Simulation summary

## Ru in P63/mmc, cleavage through a sheet of Pb on Ru sites in the (0001) plane, 3.95 Pb per nm² or 1 per 4 primitive cells of the plane, neutral cell, cut between atomic planes 2.13 Å apart
r2SCAN results
remark: not checked against measurements; r2SCAN probably overstates the clean faces' magnetism
relaxed W_sep (total for the two surfaces): 3.47 J m-2